First-principles data

- Mn substituting for Ni at the Σ5 (210)[001] symmetric tilt grain boundary in CsCl-type NiAl, 1.36 solute atoms per nm²: RPBE (remark: not checked against measurements) segregation energy from the same sort of site in bulk NiAl (negative if bound) (most stable site) -0.32 eV